Ca3In6BiSb2 (C2/m)
functional: r2SCAN meta-GGA
average distance from Bi to its 12 nearest neighbors: 3.402 Å
average distance from Sb to its 12 nearest neighbors: 3.385 Å

Ca3In6Bi2Sb (C2/m)
functional: r2SCAN meta-GGA
average distance from Bi to its 12 nearest neighbors: 3.411 Å
average distance from Sb to its 12 nearest neighbors: 3.392 Å